DFT results

Formula & Symmetry & System & lab value & Method & Remark & Result \\
\hline
orthorhombic ordered Ga$_{0.5}$Al$_{0.5}$N & Pna2$_1$ & temperature: 300 & - & Boltzmann equation in the hybrid HSE06 & - & HSE06-BTE ⟨κ$_l$⟩ at room temperature 111.81 W m⁻¹ K⁻¹; κ$_L$ along the lowest-κ direction at room temperature (HSE06, BTE) 110.48 W m⁻¹ K⁻¹; max-to-min anisotropy ratio of the phonon thermal conductivity at room temperature from HSE06 BTE calculations 1.03; phonon ⟨Γ/ω⟩ at room temperature (HSE06, BTE) 0.32 %; coherence (tunnelling) conductivity normalised to total κ$_L$ at room temperature (HSE06 + BTE) 0.14 % \\
huebnerite MnO$_4$W & - & temperature: 300 & - & Boltzmann equation in the hybrid HSE06 & without scattering by spins & HSE06-BTE ⟨κ$_l$⟩ at room temperature 4.40 W m⁻¹ K⁻¹; κ$_L$ along the lowest-κ direction at room temperature (HSE06, BTE) 2.71 W m⁻¹ K⁻¹; max-to-min anisotropy ratio of the phonon thermal conductivity at room temperature from HSE06 BTE calculations 2.37 \\
geikielite (MgO$_3$Ti) & - & temperature: 300 & thermal conductivity = 6.7 W/(m K) (ceramic, 298 K, 1.7% porosity) & Boltzmann equation in the hybrid HSE06 & - & HSE06-BTE ⟨κ$_l$⟩ at room temperature 11.13 W m⁻¹ K⁻¹; κ$_L$ along the lowest-κ direction at room temperature (HSE06, BTE) 10.47 W m⁻¹ K⁻¹; max-to-min anisotropy ratio of the phonon thermal conductivity at room temperature from HSE06 BTE calculations 1.09; phonon ⟨Γ/ω⟩ at room temperature (HSE06, BTE) 1.92 %; coherence (tunnelling) conductivity normalised to total κ$_L$ at room temperature (HSE06 + BTE) 5.22 % \\
orthorhombic BaO$_3$Zn$_2$ & Immm & temperature: 300 & - & Boltzmann equation in the hybrid HSE06 & - & HSE06-BTE ⟨κ$_l$⟩ at room temperature 3.85 W m⁻¹ K⁻¹; κ$_L$ along the lowest-κ direction at room temperature (HSE06, BTE) 3.73 W m⁻¹ K⁻¹; max-to-min anisotropy ratio of the phonon thermal conductivity at room temperature from HSE06 BTE calculations 1.10; phonon ⟨Γ/ω⟩ at room temperature (HSE06, BTE) 5.05 %; coherence (tunnelling) conductivity normalised to total κ$_L$ at room temperature (HSE06 + BTE) 11.03 % \\